* Cs4KF5 in I4: DFT-PBEsol wavenumber of the lowest-lying optical phonon at the Brillouin zone centre (negative if imaginary) 39.29 cm⁻¹, mean electronic dielectric constant ε∞ 2.368, zero-frequency electronic refractive index (directional average) 1.539, optical anisotropy Δn (ne − no) 0.001
* BaSrNi2Ru2Ge4 in C222: DFT-r2SCAN wavenumber of the lowest-lying optical phonon at the Brillouin zone centre (negative if imaginary) 92.52 cm⁻¹
* MnBeZn2O4 in I-42m: DFT-r2SCAN wavenumber of the lowest-lying optical phonon at the Brillouin zone centre (negative if imaginary) 144.8 cm⁻¹
* HfRh2Ni in P4/mmm: SevenNet-l3i5 (machine-learned potential) wavenumber of the lowest-lying optical phonon at the Brillouin zone centre (negative if imaginary) 105.7 cm⁻¹